First-principles data

Compound	Symmetry	Case	Functional	Remark	Result
Y6Zn5Sn	C2/m	Ni substituting for Zn (Ni_Zn) (site 2 of 3), 1 of 10 replaced	r2SCAN meta-GGA	-	average DOS within approximately ±0.4 eV of the Fermi level 0.646 states/eV per atom
CaPtAl	Pbcm	-	r2SCAN+SOC	-	average DOS within approximately ±0.4 eV of the Fermi level 0.435 states/eV per atom
yttrium ruthenate	Fd-3m	Sn substituting for Y (Sn_Y), 1 of 8 replaced	r2SCAN meta-GGA	-	average DOS within approximately ±0.4 eV of the Fermi level 0.222 states/eV per atom; spin polarization near E_F -99.01 %; total spin moment per cell 15 μB; maximum local spin moment 1.306 μB
Ni3Al8	C2/m	neutral Ni monovacancy (V_Ni) (next to 11 Al and 1 Ni), 33 atoms per supercell	HSE06 hybrid DFT	-	average DOS within approximately ±0.4 eV of the Fermi level 0.375 states/eV per atom
Hf5C4O	C2/m	B substituting for C (site 1 of 2), 1 in 12	r2SCAN meta-GGA	-	average DOS within approximately ±0.4 eV of the Fermi level 0.189 states/eV per atom
ordered TiAuAl1.5Ga0.5	Fmmm	-	MS0	-	average DOS within approximately ±0.4 eV of the Fermi level 0.456 states/eV per atom
Ga3Bi	P4mm	-	optB88-vdW	doubtful	average DOS within approximately ±0.4 eV of the Fermi level 0.482 states/eV per atom
Hf3Rh3Ni2B	P-62m	neutral antisite Rh on the Hf sublattice (Rh_Hf), 27 atoms per supercell	DFT-LDA	-	average DOS within approximately ±0.4 eV of the Fermi level 0.478 states/eV per atom
Sr2YRh4Sb3	P-4m2	neutral Sb interstitial (Sb_i), 30 atoms per supercell	HSE06 hybrid DFT	-	average DOS within approximately ±0.4 eV of the Fermi level 0.444 states/eV per atom
HfW3N2	P4mm	Bi substituting for W (site 3 of 3), 16.7% Bi	r2SCAN+SOC	-	average DOS within approximately ±0.4 eV of the Fermi level 0.367 states/eV per atom
MgZnGa	P-6m2	In substituting for Zn (In_Zn), 1 of 12 replaced	MS-PBEl	-	average DOS within approximately ±0.4 eV of the Fermi level 0.277 states/eV per atom
NbRhAu	I4mm	-	OFR2	-	average DOS within approximately ±0.4 eV of the Fermi level 0.603 states/eV per atom
Fe7Ir	I4/mmm	-	optB86b-vdW	-	average DOS within approximately ±0.4 eV of the Fermi level 0.942 states/eV per atom; spin polarization near E_F 15.11 %; maximum local spin moment 2.395 μB
InRuCo2C	Cmmm	-	DFT (PBEsol)	-	average DOS within approximately ±0.4 eV of the Fermi level 0.791 states/eV per atom; spin polarization near E_F -24.71 %; maximum local spin moment 0.516 μB
Ta2CrPd9	P4/mmm	neutral Pd monovacancy (V_Pd) (site 2 of 4), 24 atoms per supercell	vdW-DF-C09	-	average DOS within approximately ±0.4 eV of the Fermi level 0.575 states/eV per atom; spin polarization near E_F 38.02 %; total spin moment per cell 8.194 μB; maximum local spin moment 3.669 μB
Ba6IrPtAu2	R3	Hg substituting for Au (Hg_Au) (site 2 of 2), 25% Hg doping	HSE06 hybrid DFT	-	average DOS within approximately ±0.4 eV of the Fermi level 0.568 states/eV per atom
BaSn2Ge2	I4/mmm	Ca substituting for Ba, 1 in 5	rev-vdW-DF2	-	average DOS within approximately ±0.4 eV of the Fermi level 0.439 states/eV per atom
Y4Cu2ZnGa	R-3m	-	HSE06 hybrid DFT	-	average DOS within approximately ±0.4 eV of the Fermi level 0.558 states/eV per atom
MgAgSe2O6	C2/m	Bi substituting for Se (Bi_Se), 1 of 6 replaced	DFT (PBEsol)	doubtful: the average over energy may be far from the value at the Fermi level itself, and can even change the other way	average DOS within approximately ±0.4 eV of the Fermi level 0.274 states/eV per atom
Ta2Pt2SiGe	Pmn21	-	LAK	-	average DOS within approximately ±0.4 eV of the Fermi level 0.480 states/eV per atom
Ni2B	I4/mcm	Ga substituting for B, 1 in 8	HSEsol	-	average DOS within approximately ±0.4 eV of the Fermi level 0.371 states/eV per atom
TiVMo2O6	R3	Nb substituting for Ti (Nb_Ti), 1 of 4 replaced	r2SCAN meta-GGA	doubtful: the cells may differ in a second way, such as a distortion that only some of them made, so their differences needn't come from the stated change	average DOS within approximately ±0.4 eV of the Fermi level 0.186 states/eV per atom; spin polarization near E_F -1.11 %
HfCu2	I4/mmm	Nb substituting for Hf (Nb_Hf), 1 of 9 replaced	DFT-LDA	-	average DOS within approximately ±0.4 eV of the Fermi level 0.473 states/eV per atom
WMo2Al8	C2/m	-	DFT (PBEsol)	-	average DOS within approximately ±0.4 eV of the Fermi level 0.196 states/eV per atom